Calculated properties

VMoPd (P4/nmm) by r2SCAN => logarithmic derivative of the magnetic moment with respect to volume 16.3, B 216 GPa